DFT-r2SCAN run on 4H-silicon carbide, (Si_{C} + F_{i}) complex, 4H structure, net charge +1, Cs-symmetric geometry finished: average distance between the defect F atom and 2 neighboring Si atoms = 1.656 Å, smallest bond length r(Si–F) at the defect centre = 1.642 Å, total spin moment m_spin = 0 Bohr magnetons